Simulation summary

When Ir-193 Mossbauer data on Ti$_{2}$Mn$_{2}$IrPtAl$_{2}$ (P-4m2) is calculated with r2SCAN, the ΔE$_{Q}$(Ir) is -0.43 mm/s, the EFG tensor eigenvalue V$_{zz}$ for Ir is -2.81 ×10²¹ V/m² and the quadrupole asymmetry parameter for iridium is 0.00. When hole-type charge carriers in Bi$_{2}$ZnF$_{8}$ (C2/m) is calculated with HSE06+SOC, the Seebeck coefficient at 300 K and a carrier concentration of 1e+18 cm⁻³ is 653 μV K⁻¹, the Seebeck coefficient at 300 K and a carrier concentration of 1e+19 cm⁻³ is 454 μV K⁻¹, the Seebeck coefficient at 300 K and a carrier concentration of 1e+20 cm⁻³ is 259 μV K⁻¹ and the Seebeck coefficient at 300 K and a carrier concentration of 1e+21 cm⁻³ is 86 μV K⁻¹. We ran r2SCAN with HSE06 band edges on Nb$_{Zr}$ in La$_{2}$Zr$_{2}$O$_{7}$ (C2/m) and found that its classical barrier ΔE$_{b}$ for non-radiative hole capture in the 0 charge state is 2.73 eV. When V$_{Sb}$ in SrMg$_{2}$Sb$_{2}$ (P-3m1) is calculated with DD-RSH-CAM (remark: further charges may be stable), the trap level E$_{t}$ − E$_{v}$ (+2/+1) is 0.14 eV and the trap depth E$_{c}$ − E$_{t}$ (+2/+1) is 1.47 eV.